Computed values

Within rev-vdW-DF2, a single Hf adatom on clean tetragonal W2N(001) (β-Mo2N structure) (remark: the same calculation in r2SCAN+rVV10 missed its lab check on metal adatoms; the surface is metastable, as it has a lower form; one such structure, met by chance) is found to have an adsorption energy from the free atom, once it has entered or rearranged the surface of -6.940 eV. Within r2SCAN ΔSCF on r2SCAN+rVV10 geometries, an O atom (in C5H14NOSn; bonded to H and Sn; donating an H bond to O) of the adsorbed product of the step O-Sn(iPr)(NMe2)2* + H2O → O-Sn(iPr)(NMe2)(OH)* + HNMe2 (earlier: Sn(iPr)(NMe2)3 binds at O-H and loses NMe2 as HNMe2) on amorphous InGaZnO4 with 6.9 OH per nm² (coverage 0.86 per nm²) (remark: its lab check passed, but had no case like this; one small patch, and a learned potential made the glass; the surface is metastable, as it has a lower form; the product may have lower forms) is found to have a core-level O 1s binding energy (from the vacuum level of the adsorbate-free surface, calibrated to one measured line) of 535.56 eV, a core-level O 1s binding-energy shift (relative to the substrate's own line) of 1.02 eV, an initial-state part of the O 1s shift (relative to the substrate's own line) of -0.05 eV and a final-state (screening) part of the O 1s shift (relative to the substrate's own line) of 1.07 eV. Within HSE06 on r2SCAN+rVV10 geometries, calcium- and hafnium-codoped wurtzite GaN, with 16.7% and 16.7% of cation sites occupied, respectively ((0001) film, +2% biaxial strain, one Ga32Ca8Hf8N48 SQS, lowest-barrier unconstrained switching path found, 48 f.u.) is found to have a calculated band gap (at the transition state) of 2.46 eV. Indium substituting for cadmium in sphalerite-type CdTe (in the q = +1 charge state) was studied in r2SCAN (remark: such values missed their lab check, which had only other elements), where its initial-state Te 3d binding-energy shift from the perfect crystal (mean over 4 atoms 2.8 Å from the defect's centre) equals 0.58 eV and its initial-state Cd 3d binding-energy shift from the perfect crystal (mean over 11 atoms 4.7 Å from the defect's centre) equals 0.30 eV. Within r2SCAN, silicon substituting for zirconium next to strontium substituting for zirconium in monoclinic ZrO2 (space group P2_1/c) (charge -2, C1 symmetry, local vibrational mode: the highest of 3, mainly a stretch of O-Si) (remark: its lab check passed, but had no case like this; the structure may be metastable in r2SCAN) is found to have a harmonic wavenumber of 985 cm-1, a harmonic wavenumber (³⁰Si in place of ²⁸Si at the defect's Si) of 973 cm-1 and a harmonic wavenumber (¹⁸O in place of ¹⁶O at an O 1.61 Å from the defect's Si) of 957 cm-1. the monoclinic polymorph of Hf0.5Zr0.5O2 (space group P21/c) (+3% biaxial strain relative to the polar phase's (011) plane, lowest-energy orientation for this phase, one Hf16Zr16O64 SQS cell) was studied in r2SCAN (remark: not checked against measurements), where its energy relative to the polar Pca21 film equals -15.3 meV per formula unit. Gold substituting for indium in ZB InAs (neutral charge state, spin magnetic moment 2 μB) was studied in r2SCAN, where its distance from Au to As (the nearest As) equals 2.51 Å and its distance from Au to As (the 2nd to 4th nearest As) equals 2.55 Å. Within r2SCAN, anatase-phase TiO2 (space group I41/amd) with 3.12% of the O atoms replaced by Cl (1.8×10²¹ cm⁻³) (periodic neutral dopants, r2SCAN lattice of the undoped material, dopant site symmetry m, SOC not included) (remark: the same calculation in HSE06 missed its lab check) is found to have a calculated change in the band gap (undoped host with as many electrons in jellium) of 0.085 eV, an optical effective mass (undoped host with as many electrons in jellium) of 1.11 m_e and a unscreened plasma energy (undoped host with as many electrons in jellium) of 1.51 eV. Within HSE06, Si_Al point defect close to the interface of amorphous Al2O3 on amorphous InGa3Zn2O8 (1.2 Å deep in the a-Al2O3 layer measured from interface 2, bonded to 4 O) (remark: one site in one model) is found to have a net spin moment (charge state +1) of 0.00 μB, a length of the Si atom's shortest bond, to O (charge state +1) of 1.594 Å and an intrinsic atomic orbital (IAO) charge of the Si atom (charge state +1) of 1.74 e. Within r2SCAN+rVV10, AlN, layered hexagonal, buckling suppressed by constraint, cation-site dopants Sr (12.5%) and Ge (12.5%) (no applied stress, one SQS realization with cell contents Al36Sr6Ge6N48) is found to have an effective coordination number of Al of 4.1, a mean bond length of Al of 1.948 Å, an effective coordination number of Ge of 4.4, a mean bond length of Ge of 1.945 Å, an effective coordination number of Sr of 4.8 and a mean bond length of Sr of 2.349 Å. SnSSe (S-Sn-Se from the top) on ZrSe2 halfway between AbC AbC and AbC BcA stacking (stacking order: bottom → top, anions: uppercase, in-plane lattices: strained to match) was studied in HSE06-D3(BJ) on r2SCAN+rVV10 geometries (remark: not checked against measurements; sensitive to the layer spacing, which this method didn't relax), where its energy relative to AbC AbC stacking equals 36.37 meV per unit cell. adsorbed Mo(PF3)5 on Mo(110) with preadsorbed I at 3.4 atoms/nm² (lateral cell area: 1.75 nm²) was studied in rev-vdW-DF2 (remark: an adsorbed state may be short-lived), where its net Bader charge on the adsorbate equals -2.08 e, its work function change on adsorption equals 0.66 eV and its highest harmonic wavenumber of the adsorbate equals 839 cm-1. the reaction 3 WOF4(g) + 3/4 (CH3)3CNH2(g) → W(s) + 2 WF6(g) + 3 CO(g) + 33/8 H2(g) + 3/8 N2(g) was studied in rev-vdW-DF2 (remark: this method missed its lab check, putting depositions too far uphill), where its electronic reaction energy equals 7.66 eV, its reaction free energy with each gas at 1 bar (200 °C) equals 3.14 eV, its reaction free energy with each gas at 1 bar (300 °C) equals 2.40 eV and its reaction free energy with each gas at 1 bar (400 °C) equals 1.66 eV. Zinc substituting for gallium next to a gallium monovacancy in wurtzite GaN (space group P6_3mc) (overall spin moment 1 μB when the defect charge is +1, 0 μB when it is 0) was studied in HSE06 (remark: the same atoms are lower as another defect; such values missed their lab check), where its relaxation energy (charge +1, from the geometry of charge 0) equals 0.54 eV, its Huang Rhys factor (charge +1, from the geometry of charge 0) equals 13, its effective phonon energy (charge +1, along the +1/0 configuration coordinate) equals 34 meV, its relaxation energy (charge 0, from the geometry of charge +1) equals 0.68 eV, its Huang Rhys factor (charge 0, from the geometry of charge +1) equals 16 and its effective phonon energy (charge 0, along the +1/0 configuration coordinate) equals 37 meV. Within transition-state theory on r2SCAN+rVV10, the etch step (*O)2SiF2 + Cl2(g) → (*O)SiClF2 + *OCl (Cl2 breaking the Si-O back bond; once the site has reacted with 1 HF) on a-SiO2 (1.4 free OH nm⁻²) (Si site, starting coordination 2 F (1.58, 1.58 Å) + 2 O (1.59, 1.61 Å), rupture of the 1.61 Å bond, lateral cell area 1.45 nm²) (remark: this method missed its lab check on barriers; a lower path may exist; one patch of a glass that a learned potential made; one site of one small amorphous model; other bonds change too; the surface is metastable, as it has a lower form) is found to have a log10 of the rate of crossing the barrier in s⁻¹ (from the gas at 1 Torr, per free site, 25 °C) of -39.5, a log10 of the rate of crossing the barrier in s⁻¹ (from the gas at 1 Torr, per free site, 250 °C) of -21.6, a log10 of the rate of crossing the barrier in s⁻¹ (from the gas at 1 Torr, per free site, 600 °C) of -12.0, a log10 of the rate constant of crossing the barrier in s⁻¹ (from the adsorbed state, 25 °C) of -35.5, a log10 of the rate constant of crossing the barrier in s⁻¹ (from the adsorbed state, 250 °C) of -15.2 and a log10 of the rate constant of crossing the barrier in s⁻¹ (from the adsorbed state, 600 °C) of -4.5. The band of the N-H stretch of NH bonded to Hf and N (one mode per cell) at the reacting site after the step N-HfCl3* + N2H4 → N-HfCl2(NHNH2)* + HCl (earlier: HfCl4 binds at N-H and loses Cl as HCl) on β-Si3N4(0001) with NH2 and NH coverages of 6.0 and 6.0 nm⁻² (A_cell = 1.5 nm²) was studied in rev-vdW-DF2 (remark: the product may have lower forms), where its mean length of the stretching bonds equals 1.025 Å.